Relaxed structures from a DFT study of a Ga vacancy near the interface of SiO2 on the polar faces of GaN

They can include metastable forms and reference structures, such as a clean host or a free molecule. Learned potentials proposed many of the starting structures, and made any amorphous part.

A periodic cell (Ga78H6N75O73Si33, charge -1, net moment 2 μB), relaxed in r2SCAN:
265
Lattice="11.4786 0 0 -0.4415 11.4701 0 0.483 -0.349 25.1699" pbc="T T T"
N 2.26 8.819 0.405
N 8.417 7.169 0.482
N 4.541 11.074 0.594
N 9.332 4.147 0.674
N 6.204 4.838 0.722
N 3.173 5.694 0.687
N 0.072 6.447 0.681
N 5.366 7.963 0.663
N 1.837 0.429 0.809
N 0.955 3.43 0.827
N 10.661 9.526 0.799
N 7.666 10.311 0.823
N 10.262 1.157 0.891
N 7.145 1.883 0.88
N 4.052 2.681 0.945
Ga 7.966 5.396 1.249
Ga 1.832 7.026 1.241
Ga 10.206 7.697 1.235
Ga 4.022 9.301 1.202
Ga 3.658 0.843 1.343
Ga 11.072 4.704 1.343
Ga 7.149 8.503 1.309
Ga 0.98 10.056 1.294
Ga 6.707 0.073 1.38
Ga 8.922 2.396 1.422
Ga 2.706 3.956 1.421
Ga 4.946 6.155 1.352
Ga 0.513 1.664 1.488
Ga 5.823 3.141 1.505
Ga 9.402 10.851 1.472
N 7.994 5.437 3.234
N 1.832 6.992 3.221
N 10.188 7.72 3.216
N 4.021 9.262 3.193
N 6.683 0.069 3.331
N 3.602 0.838 3.314
N 11.081 4.668 3.299
N 4.916 6.196 3.286
N 7.123 8.479 3.257
N 0.955 10.022 3.255
N 0.515 1.622 3.404
N 8.884 2.383 3.367
N 5.796 3.134 3.415
N 2.695 3.921 3.35
N 9.349 10.792 3.39
Ga 3.145 5.712 3.936
Ga 0.054 6.466 3.892
Ga 8.444 7.201 3.915
Ga 5.34 7.99 3.9
Ga 2.275 8.76 3.914
Ga 10.673 9.486 3.926
Ga 4.468 11.025 3.94
Ga 1.837 0.323 3.97
Ga 10.217 1.114 4.014
Ga 7.125 1.852 4.002
Ga 4.012 2.624 3.996
Ga 0.929 3.415 3.997
Ga 9.31 4.179 3.956
Ga 6.245 4.939 3.963
Ga 7.568 10.26 3.957
N 1.8 0.315 5.922
N 10.199 1.085 5.949
N 7.101 1.858 5.933
N 3.994 2.622 5.942
N 0.913 3.381 5.926
N 9.296 4.158 5.901
N 6.22 4.93 5.9
N 3.143 5.684 5.876
N 0.05 6.448 5.857
N 8.434 7.197 5.868
N 5.331 7.974 5.86
N 2.261 8.756 5.87
N 10.662 9.486 5.87
N 7.549 10.254 5.906
N 4.45 11.025 5.891
Ga 6.657 0.07 6.534
Ga 11.067 4.658 6.532
Ga 1.828 6.962 6.501
Ga 10.198 7.721 6.523
Ga 7.098 8.459 6.522
Ga 9.335 10.747 6.542
Ga 3.561 0.823 6.56
Ga 0.484 1.596 6.596
Ga 8.871 2.365 6.565
Ga 5.774 3.149 6.556
Ga 2.664 3.919 6.567
Ga 7.973 5.424 6.565
Ga 4.897 6.193 6.563
Ga 4.024 9.243 6.552
Ga 0.921 10.003 6.571
N 1.848 6.955 8.423
N 6.641 0.08 8.472
N 3.535 0.819 8.514
N 8.858 2.342 8.494
N 5.748 3.148 8.498
N 2.617 3.916 8.505
N 11.052 4.629 8.466
N 7.943 5.403 8.51
N 4.892 6.17 8.508
N 10.19 7.716 8.468
N 7.09 8.434 8.468
N 4.024 9.244 8.505
N 0.897 9.997 8.537
N 9.328 10.705 8.482
N 0.454 1.57 8.551
Ga 0.077 6.43 9.002
Ga 7.526 10.222 9.041
Ga 7.082 1.878 9.133
Ga 3.957 2.648 9.079
Ga 9.283 4.134 9.135
Ga 8.421 7.188 9.127
Ga 2.237 8.715 9.129
Ga 4.45 11.04 9.113
Ga 1.771 0.305 9.21
Ga 10.141 1.019 9.167
Ga 0.867 3.36 9.213
Ga 6.182 4.908 9.24
Ga 3.13 5.681 9.202
Ga 5.351 7.933 9.211
Ga 10.633 9.457 9.245
N 0.174 6.404 10.864
N 7.546 10.439 10.903
N 3.892 2.659 10.979
N 8.61 6.985 11.031
N 10.065 0.913 11.079
N 7.051 1.926 11.062
N 9.271 4.117 11.059
N 3.145 5.648 11.134
N 5.286 7.933 11.112
N 2.242 8.731 11.063
N 4.424 11.063 11.146
N 1.777 0.311 11.21
N 0.785 3.313 11.207
N 6.141 4.884 11.247
N 10.674 9.388 11.319
Ga 4.029 9.216 11.466
Ga 3.556 0.916 11.592
Ga 11.011 4.738 11.619
Ga 6.663 0.124 11.67
Ga 8.85 2.315 11.736
Ga 10.33 7.503 11.704
Ga 0.302 1.47 11.832
Ga 5.638 3.065 11.755
Ga 2.602 3.897 11.826
Ga 7.925 5.341 11.812
Ga 1.835 6.924 11.78
Ga 4.88 6.252 11.932
Ga 1.007 9.974 11.919
Ga 9.198 10.546 11.909
O 10.609 6.023 13.071
O 4.956 2.243 13.3
H 1.637 6.972 13.299
O 7.057 0.364 13.388
H 2.546 3.829 13.355
O 11.35 0.748 13.49
O 9.369 2.473 13.473
O 8.397 9.879 13.46
O 8.165 5.351 13.603
O 1.713 9.934 13.601
O 4.921 6.439 13.77
Si 9.563 5.718 14.29
Si 10.153 1.396 14.402
Si 7.514 10.92 14.357
Si 5.051 2.583 14.881
O 3.317 8.198 14.853
Si 2.556 9.621 14.925
O 6.143 3.791 15.023
O 3.751 10.726 15.016
O 9.106 0.348 15.069
Si 4.089 6.799 15.099
O 9.556 7.093 15.173
O 10.129 4.591 15.273
O 2.967 5.647 15.328
O 3.584 3.049 15.417
O 6.398 10.449 15.482
O 10.811 2.079 15.703
O 5.552 1.332 15.778
O 1.062 3.944 15.878
Si 5.009 11.189 15.934
Si 2.637 4.226 15.998
O 7.466 5.977 16.102
Si 11.004 3.592 16.176
Si 6.885 4.449 16.29
O 1.641 9.655 16.26
O 4.913 6.938 16.541
Si 8.594 7.119 16.463
O 8.011 3.435 16.849
O 8.258 8.686 16.758
O 10.601 9.985 16.893
O 5.754 4.622 17.445
Si 0.612 9.658 17.485
O 4.643 10.842 17.483
O 2.884 4.308 17.569
Si 9.13 9.801 17.565
O 10.455 3.658 17.72
O 8.231 11.128 17.804
Si 5.388 6.143 17.895
O 9.234 6.605 17.869
Si 8.913 3.397 18.203
O 0.619 8.209 18.249
O 1.068 10.82 18.541
O 6.716 6.693 18.695
Si 5.079 -0.101 19.017
O 8.711 1.994 18.975
Si 2.938 5.028 18.984
O 4.197 6.06 18.989
Si 8.166 0.479 19.123
Si 8.226 6.176 19.079
O 9.519 9.334 19.078
O 4.128 1.216 19.191
O 8.377 4.565 19.207
O 6.578 0.42 19.32
O 1.606 5.902 19.283
Si 1.078 7.402 19.587
Si 1.36 -0.014 20.03
O 3.144 3.776 19.973
O 4.17 10.116 19.978
O 1.771 1.55 20.134
Si 3.28 2.184 20.201
O 2.304 8.238 20.217
Si 9.605 10.232 20.431
O 11.323 -0.253 20.514
O 8.778 -0.244 20.452
O 8.669 6.853 20.466
O 11.317 7.215 20.64
Si 2.992 9.511 20.94
O 1.895 10.696 21.072
Si 9.879 7.483 21.328
O 9.678 9.077 21.55
O 4.048 2.172 21.617
O 5.329 -0.018 22.34
O 3.275 8.973 22.464
Si 4.83 1.432 22.793
O 9.71 6.785 22.818
O 1.147 7.599 23.441
O 5.725 8.913 23.395
O 4.894 4.421 23.484
O 11.031 4.553 23.515
O 2.297 4.993 23.524
O 6.037 2.186 23.58
O 9.736 2.197 23.586
O 8.337 4.394 23.597
O 6.964 6.528 23.618
O 1.073 1.158 23.698
Si 2.281 8.682 23.738
O 7.747 -0.282 23.79
O 4.253 6.862 23.761
O 8.298 8.607 23.786
O 1.587 10.162 23.837
Ga 5.564 10.645 23.791
O 9.872 10.628 23.83
O 3.648 1.014 23.896
Ga 6.58 3.962 23.949
Ga 0.737 5.863 23.893
Si 8.521 7.022 23.906
Si 9.758 3.735 24.02
Ga 10.812 0.868 24.092
Si 3.745 5.335 24.06
Si 5.714 7.507 24.062
Si 2.268 0.245 24.216
Si 8.404 10.134 24.227
H 7.593 1.498 25.024
H 1.448 3.023 24.974
H 11.088 9.301 24.953
H 4.608 2.355 25.1

A periodic cell (Ga78H6N75O73Si33, charge +1, net moment 2 μB), relaxed in r2SCAN:
265
Lattice="11.4786 0 0 -0.4415 11.4701 0 0.483 -0.349 25.1699" pbc="T T T"
N 2.238 8.819 0.396
N 8.4 7.174 0.476
N 4.521 11.073 0.594
N 9.308 4.149 0.68
N 6.185 4.842 0.723
N 3.155 5.696 0.685
N 0.05 6.448 0.678
N 5.349 7.961 0.657
N 1.813 0.424 0.81
N 0.933 3.43 0.829
N 10.638 9.526 0.8
N 7.644 10.305 0.816
N 10.238 1.156 0.895
N 7.12 1.883 0.884
N 4.03 2.683 0.947
Ga 7.946 5.403 1.242
Ga 1.809 7.027 1.226
Ga 10.183 7.697 1.224
Ga 4.001 9.298 1.186
Ga 3.635 0.842 1.331
Ga 11.049 4.705 1.333
Ga 4.925 6.16 1.346
Ga 7.129 8.501 1.299
Ga 0.957 10.052 1.284
Ga 6.689 0.069 1.373
Ga 8.898 2.397 1.418
Ga 2.682 3.96 1.415
Ga 0.49 1.663 1.481
Ga 5.801 3.144 1.502
Ga 9.376 10.849 1.464
N 7.966 5.44 3.24
N 1.806 6.989 3.219
N 10.158 7.718 3.216
N 3.996 9.26 3.191
N 6.658 0.068 3.333
N 3.577 0.839 3.312
N 11.053 4.666 3.298
N 4.891 6.197 3.289
N 7.095 8.479 3.259
N 0.927 10.02 3.254
N 0.488 1.621 3.404
N 8.855 2.383 3.371
N 5.771 3.135 3.42
N 2.669 3.921 3.352
N 9.317 10.79 3.392
Ga 9.281 4.179 3.947
Ga 3.12 5.711 3.928
Ga 0.025 6.464 3.876
Ga 8.414 7.203 3.914
Ga 5.314 7.99 3.893
Ga 2.248 8.758 3.9
Ga 10.644 9.484 3.912
Ga 4.442 11.024 3.928
Ga 1.813 0.323 3.957
Ga 10.189 1.112 4.002
Ga 7.096 1.849 3.998
Ga 3.986 2.622 3.99
Ga 0.902 3.414 3.987
Ga 6.217 4.94 3.962
Ga 7.538 10.256 3.955
N 1.773 0.317 5.919
N 10.165 1.083 5.947
N 7.064 1.856 5.939
N 3.963 2.621 5.947
N 0.882 3.382 5.925
N 9.26 4.158 5.902
N 6.183 4.933 5.912
N 3.116 5.682 5.878
N 0.012 6.445 5.852
N 8.392 7.202 5.885
N 5.298 7.974 5.869
N 2.226 8.753 5.865
N 10.624 9.484 5.865
N 7.509 10.249 5.921
N 4.418 11.027 5.889
Ga 6.617 0.07 6.54
Ga 11.031 4.656 6.52
Ga 1.79 6.956 6.479
Ga 10.163 7.72 6.511
Ga 7.055 8.46 6.537
Ga 3.987 9.25 6.533
Ga 0.883 10.006 6.545
Ga 9.298 10.746 6.53
Ga 3.533 0.822 6.558
Ga 0.451 1.596 6.579
Ga 8.836 2.364 6.555
Ga 5.74 3.15 6.556
Ga 2.632 3.917 6.56
Ga 7.938 5.423 6.562
Ga 4.861 6.199 6.567
N 1.808 6.936 8.404
N 6.595 0.076 8.491
N 3.511 0.814 8.524
N 0.421 1.568 8.541
N 8.82 2.335 8.491
N 5.714 3.156 8.508
N 2.586 3.911 8.509
N 11.014 4.62 8.461
N 7.907 5.401 8.518
N 4.852 6.19 8.54
N 10.149 7.71 8.468
N 7.03 8.433 8.522
N 3.979 9.251 8.493
N 0.854 9.999 8.514
N 9.289 10.696 8.48
Ga 0.04 6.418 8.99
Ga 10.11 1.015 9.149
Ga 7.047 1.875 9.136
Ga 3.928 2.642 9.084
Ga 9.249 4.122 9.13
Ga 8.388 7.18 9.127
Ga 2.196 8.706 9.073
Ga 7.492 10.234 9.051
Ga 1.742 0.302 9.183
Ga 0.834 3.352 9.203
Ga 6.148 4.912 9.246
Ga 3.086 5.672 9.197
Ga 5.264 7.97 9.207
Ga 10.6 9.451 9.223
Ga 4.409 11.023 9.152
N 0.132 6.375 10.853
N 7.516 10.452 10.923
N 3.866 2.671 10.992
N 8.581 6.968 11.043
N 2.147 8.687 10.968
N 10.037 0.904 11.061
N 7.023 1.924 11.069
N 9.234 4.105 11.057
N 3.104 5.647 11.144
N 1.753 0.304 11.19
N 0.756 3.298 11.203
N 4.954 7.959 11.179
N 4.377 11.061 11.192
N 6.108 4.896 11.262
N 10.641 9.371 11.329
Ga 3.522 0.934 11.601
Ga 10.974 4.714 11.627
Ga 6.621 0.132 11.706
Ga 8.825 2.301 11.745
Ga 10.305 7.479 11.721
Ga 0.272 1.457 11.815
Ga 5.617 3.063 11.773
Ga 2.558 3.882 11.84
Ga 7.901 5.32 11.842
Ga 1.769 6.918 11.759
Ga 3.729 9.347 11.778
Ga 0.969 9.968 11.838
Ga 9.184 10.561 11.919
Ga 4.81 6.174 12.007
O 10.598 6.003 13.066
O 4.983 2.23 13.317
H 1.632 7.037 13.286
O 2.294 9.842 13.3
O 7.11 0.383 13.398
O 11.363 0.628 13.443
O 9.476 2.441 13.438
H 2.518 3.827 13.368
O 8.39 9.863 13.456
O 8.175 5.305 13.617
O 5.007 6.448 13.797
Si 9.574 5.678 14.308
Si 10.223 1.351 14.39
Si 7.546 10.923 14.376
Si 5.085 2.57 14.906
Si 2.714 9.596 14.903
O 3.433 8.17 14.958
O 9.159 0.336 15.068
O 6.159 3.79 15.052
O 3.827 10.741 15.098
O 10.165 4.533 15.249
Si 4.181 6.749 15.157
O 9.584 7.055 15.179
O 3.042 5.606 15.289
O 3.6 3.004 15.408
O 6.451 10.451 15.503
O 10.942 2.046 15.642
O 5.622 1.34 15.808
O 1.11 3.969 15.892
Si 2.689 4.206 16.001
O 1.529 9.667 15.997
Si 5.091 11.205 16.006
O 7.525 5.917 16.123
Si 11.064 3.558 16.162
Si 6.935 4.396 16.331
Si 8.631 7.08 16.483
O 4.994 6.858 16.585
O 8.268 8.644 16.745
O 8.065 3.368 16.851
O 10.593 9.966 16.873
Si 0.637 9.65 17.366
O 5.833 4.561 17.511
O 4.731 10.841 17.539
O 2.989 4.311 17.554
Si 9.131 9.757 17.566
O 10.511 3.596 17.696
O 8.238 11.086 17.817
O 9.298 6.583 17.878
Si 5.461 6.08 17.959
Si 8.976 3.346 18.205
O 0.708 8.213 18.152
O 1.168 10.808 18.393
O 6.791 6.651 18.727
O 8.792 1.951 18.988
Si 2.98 5.02 18.98
O 4.26 6.025 19.038
Si 5.145 -0.099 19.076
Si 8.305 6.138 19.098
O 9.515 9.255 19.064
Si 8.219 0.449 19.151
O 4.186 1.213 19.219
O 8.458 4.526 19.2
O 1.645 5.904 19.207
O 6.635 0.433 19.38
Si 1.126 7.405 19.517
Si 1.408 -0.044 19.896
O 1.783 1.526 20.025
O 3.137 3.764 19.967
O 4.234 10.106 20.012
Si 3.276 2.172 20.181
O 2.358 8.222 20.162
O 10.927 11.166 20.346
Si 9.655 10.182 20.394
O 8.742 6.808 20.486
O 8.391 11.179 20.466
O 11.371 7.22 20.583
Si 3.013 9.495 20.91
O 1.911 10.678 20.977
Si 9.952 7.467 21.325
O 9.766 9.063 21.544
O 3.973 2.16 21.636
O 5.345 0.009 22.337
O 3.254 8.98 22.451
Si 4.791 1.442 22.793
O 9.755 6.792 22.832
O 1.13 7.594 23.428
O 5.705 8.917 23.395
O 4.88 4.418 23.482
O 11.029 4.527 23.526
O 2.28 4.991 23.526
O 5.998 2.208 23.578
O 9.695 2.19 23.602
O 8.331 4.41 23.595
O 6.963 6.531 23.608
O 1.055 1.169 23.708
Si 2.255 8.685 23.719
O 7.73 -0.275 23.795
O 4.25 6.854 23.75
O 8.29 8.609 23.759
O 1.556 10.163 23.822
Ga 5.549 10.646 23.794
O 9.859 10.63 23.833
O 3.639 0.982 23.906
Ga 6.575 3.993 23.942
Ga 0.715 5.86 23.881
Si 8.527 7.026 23.885
Si 9.741 3.731 24.022
Ga 10.791 0.872 24.089
Si 3.726 5.336 24.056
Si 5.708 7.505 24.05
Si 2.24 0.241 24.215
Si 8.389 10.133 24.214
H 7.577 1.498 25.028
H 1.425 3.023 24.975
H 11.063 9.302 24.953
H 4.589 2.363 25.102

A periodic cell (Ga78H6N75O73Si33, charge -1), relaxed in r2SCAN:
265
Lattice="11.4786 0 0 -0.4415 11.4701 0 0.483 -0.349 25.1699" pbc="T T T"
N 2.254 8.811 0.402
N 8.412 7.162 0.478
N 4.536 11.066 0.59
N 9.326 4.139 0.671
N 6.198 4.83 0.719
N 3.167 5.686 0.683
N 0.066 6.439 0.677
N 5.36 7.955 0.659
N 1.832 0.421 0.807
N 0.95 3.422 0.824
N 10.656 9.518 0.796
N 7.661 10.302 0.818
N 10.257 1.149 0.887
N 7.14 1.875 0.878
N 4.047 2.674 0.943
Ga 7.96 5.388 1.245
Ga 1.826 7.018 1.238
Ga 10.201 7.689 1.231
Ga 4.017 9.293 1.198
Ga 3.653 0.835 1.34
Ga 11.066 4.696 1.34
Ga 4.94 6.148 1.349
Ga 7.143 8.495 1.305
Ga 0.974 10.048 1.291
Ga 6.702 0.065 1.377
Ga 8.917 2.388 1.419
Ga 2.701 3.949 1.418
Ga 0.508 1.656 1.485
Ga 5.818 3.133 1.502
Ga 9.396 10.843 1.468
N 7.989 5.429 3.229
N 1.826 6.984 3.218
N 10.182 7.712 3.211
N 4.016 9.254 3.19
N 6.678 0.061 3.328
N 3.597 0.83 3.311
N 2.689 3.913 3.348
N 11.075 4.66 3.295
N 4.91 6.189 3.283
N 7.117 8.471 3.252
N 0.949 10.014 3.252
N 0.509 1.615 3.4
N 8.878 2.375 3.364
N 5.791 3.126 3.413
N 9.343 10.784 3.386
Ga 3.139 5.705 3.933
Ga 0.047 6.458 3.888
Ga 8.438 7.194 3.912
Ga 5.335 7.982 3.897
Ga 2.269 8.752 3.91
Ga 10.667 9.478 3.922
Ga 4.463 11.017 3.937
Ga 1.831 0.315 3.966
Ga 10.211 1.106 4.01
Ga 7.119 1.843 3.999
Ga 4.007 2.617 3.993
Ga 0.924 3.407 3.994
Ga 9.304 4.172 3.953
Ga 6.24 4.931 3.96
Ga 7.562 10.251 3.953
N 1.796 0.308 5.919
N 10.193 1.077 5.945
N 7.095 1.848 5.93
N 3.988 2.615 5.94
N 0.907 3.373 5.923
N 9.289 4.151 5.898
N 6.215 4.921 5.897
N 3.137 5.677 5.873
N 0.043 6.44 5.852
N 8.428 7.189 5.863
N 5.327 7.966 5.857
N 2.256 8.748 5.866
N 10.656 9.478 5.865
N 7.543 10.244 5.902
N 4.445 11.017 5.889
Ga 6.653 0.059 6.532
Ga 11.06 4.651 6.529
Ga 1.821 6.954 6.495
Ga 10.191 7.713 6.522
Ga 7.096 8.45 6.524
Ga 4.019 9.235 6.546
Ga 9.329 10.738 6.538
Ga 3.556 0.815 6.556
Ga 0.477 1.588 6.591
Ga 8.865 2.358 6.56
Ga 5.769 3.14 6.554
Ga 2.658 3.911 6.563
Ga 7.967 5.419 6.565
Ga 4.893 6.185 6.557
Ga 0.915 9.996 6.564
N 1.841 6.946 8.417
N 6.636 0.07 8.47
N 3.53 0.811 8.512
N 0.447 1.563 8.547
N 8.851 2.334 8.489
N 5.742 3.138 8.497
N 2.612 3.909 8.503
N 11.045 4.622 8.462
N 7.935 5.395 8.506
N 4.886 6.162 8.505
N 10.187 7.709 8.463
N 7.089 8.425 8.466
N 4.019 9.237 8.504
N 0.894 9.992 8.53
N 9.324 10.698 8.476
Ga 0.068 6.423 9
Ga 7.078 1.866 9.13
Ga 3.952 2.64 9.077
Ga 9.275 4.128 9.131
Ga 2.228 8.707 9.118
Ga 7.526 10.215 9.063
Ga 4.446 11.034 9.11
Ga 1.766 0.299 9.205
Ga 10.131 1.013 9.162
Ga 0.859 3.353 9.208
Ga 6.179 4.898 9.236
Ga 3.122 5.676 9.193
Ga 8.424 7.176 9.166
Ga 5.35 7.929 9.192
Ga 10.628 9.45 9.236
N 0.179 6.39 10.863
N 7.521 10.382 10.91
N 3.888 2.653 10.977
N 8.583 7.007 11.041
N 10.05 0.909 11.074
N 7.044 1.906 11.059
N 9.263 4.097 11.053
N 3.134 5.65 11.127
N 5.204 7.906 11.096
N 2.222 8.722 11.053
N 4.418 11.058 11.149
N 1.773 0.304 11.205
N 0.779 3.303 11.201
N 6.139 4.869 11.246
N 10.668 9.377 11.309
Ga 3.993 9.232 11.473
Ga 3.55 0.911 11.596
Ga 11 4.725 11.618
Ga 6.678 0.082 11.664
Ga 8.835 2.301 11.741
Ga 10.285 7.478 11.674
Ga 0.295 1.455 11.828
Ga 5.636 3.049 11.757
Ga 2.594 3.885 11.819
Ga 7.934 5.378 11.794
Ga 1.821 6.923 11.784
Ga 4.876 6.223 11.946
Ga 0.986 9.97 11.914
Ga 9.15 10.491 11.887
O 10.613 5.991 13.068
O 4.945 2.229 13.3
H 2.547 3.842 13.349
H 1.648 6.972 13.304
O 7.064 0.364 13.381
O 11.364 0.752 13.493
O 9.373 2.465 13.472
O 8.391 9.873 13.478
O 8.164 5.322 13.591
O 1.736 9.928 13.58
O 4.922 6.427 13.774
Si 9.558 5.696 14.28
Si 10.16 1.392 14.4
Si 7.514 10.925 14.364
O 3.326 8.195 14.849
Si 5.04 2.576 14.88
Si 2.558 9.615 14.918
O 6.133 3.783 15.019
O 3.748 10.723 15.018
O 9.11 0.35 15.072
Si 4.089 6.793 15.103
O 9.55 7.077 15.158
O 10.115 4.579 15.281
O 2.963 5.645 15.331
O 3.571 3.044 15.407
O 6.395 10.456 15.486
O 10.819 2.072 15.703
O 5.541 1.33 15.783
O 1.054 3.951 15.883
Si 5.003 11.187 15.938
Si 2.631 4.222 15.997
O 7.46 5.966 16.094
Si 10.998 3.585 16.179
O 1.63 9.642 16.244
Si 6.881 4.438 16.284
O 4.913 6.932 16.542
Si 8.593 7.105 16.451
O 8.257 8.672 16.748
O 8.004 3.421 16.846
O 10.597 9.975 16.889
O 5.751 4.613 17.442
Si 0.608 9.648 17.476
O 4.635 10.834 17.484
O 2.888 4.295 17.567
Si 9.125 9.786 17.559
O 10.449 3.645 17.723
O 8.225 11.113 17.801
Si 5.387 6.132 17.895
O 9.231 6.591 17.859
Si 8.906 3.384 18.201
O 0.618 8.2 18.243
O 1.071 10.81 18.529
O 6.716 6.683 18.692
Si 5.075 -0.111 19.019
O 8.704 1.981 18.972
Si 2.936 5.018 18.981
O 4.196 6.049 18.989
Si 8.162 0.465 19.12
Si 8.225 6.165 19.072
O 9.512 9.317 19.072
O 4.126 1.207 19.193
O 8.371 4.554 19.203
O 6.574 0.407 19.319
O 1.604 5.891 19.274
Si 1.076 7.391 19.581
Si 1.358 -0.026 20.02
O 3.138 3.767 19.972
O 4.166 10.106 19.978
O 1.767 1.538 20.128
Si 3.274 2.174 20.2
O 2.303 8.226 20.211
O 8.775 -0.258 20.448
Si 9.603 10.218 20.423
O 11.319 -0.266 20.498
O 8.671 6.841 20.459
O 11.316 7.203 20.635
Si 2.986 9.499 20.936
O 1.888 10.683 21.064
Si 9.879 7.472 21.323
O 9.679 9.066 21.544
O 4.039 2.164 21.617
O 5.323 -0.026 22.337
O 3.268 8.963 22.46
Si 4.824 1.423 22.791
O 9.706 6.775 22.813
O 1.139 7.592 23.438
O 5.72 8.905 23.391
O 4.887 4.413 23.481
O 11.025 4.545 23.512
O 2.291 4.987 23.52
O 6.031 2.179 23.578
O 9.731 2.188 23.583
O 8.331 4.386 23.594
O 6.96 6.521 23.613
O 1.068 1.15 23.695
Si 2.274 8.674 23.736
O 7.744 -0.289 23.786
O 4.249 6.854 23.757
O 8.294 8.599 23.779
O 1.582 10.155 23.833
Ga 5.56 10.638 23.788
O 9.868 10.62 23.826
O 3.642 1.006 23.896
Ga 6.574 3.955 23.946
Ga 0.73 5.856 23.89
Si 8.516 7.015 23.901
Si 9.752 3.726 24.017
Ga 10.807 0.861 24.09
Si 3.739 5.327 24.057
Si 5.709 7.499 24.058
Si 2.262 0.238 24.214
Si 8.4 10.126 24.222
H 11.083 9.294 24.95
H 7.588 1.49 25.022
H 1.443 3.015 24.971
H 4.603 2.348 25.098
